DFT results

At the HSE06 ΔSCF on r2SCAN+rVV10 geometries level, a surface Mg atom (bonded to 5 O, and to N of the adsorbate; 0.2 Å above the adsorbate-free surface's top heavy atom; one of 3 alike) beside intact adsorbed Hf(NMe2)4 on clean MgO(100) (areal coverage of 0.71 per square nanometer) (remark: its lab check passed, but had no case like this; its calibration, in a metal, may not carry over) shows a Mg 2p3/2 core-electron binding energy (CEBE) from the adsorbate-free substrate's vacuum level on a scale anchored to one measured line of 53.57 eV.